DFT results

Pb1 Sc4 Te3 [Pm-3m] was studied in DFT-HSE06, where its N(E) within ~0.2 eV of E_F equals 0.315 states/eV per atom. C5H13Cl3N2Cd [P21] (on the lattice of C5H13Cl3N2Zn) was studied in HSE06+D3, where its conduction-band effective mass equals 1.24 m0. Within DFT-r2SCAN, Bi1 Cu1 In2 [R3m] is found to have a N(E) within ~0.2 eV of E_F of 0.426 states/eV per atom and a ⟨v_F⟩ of 9.088 10⁵ m/s. Within DFT-PBEsol, Au3 Li7 [C2/m] is found to have a lowest zone-center optical phonon frequency (negative if imaginary) of 33.24 1/cm.